Computed values

[r2SCAN+rVV10] bare Al(111), surface Al atom (bonded to 9 Al, and to Al of the adsorbate; 0.1 Å above the adsorbate-free surface's top heavy atom) beside the adsorbed product of the step AlMe3 → AlMe2* + Me*, coverage 0.91 per nm² (remark: the product may have lower forms): shortest bond length Al-Al = 2.80 Å, longest bond length Al-Al = 2.88 Å, bond length Al-Al (to the adsorbate) = 2.77 Å